Simulation summary

Calculations on CdZn<sub>4</sub>S<sub>3</sub>Te<sub>2</sub> (R3m) with PET-OMAD-S (machine-learned potential) yield a lowest zone-center optical phonon frequency (negative if imaginary) of 24.16 cm-1.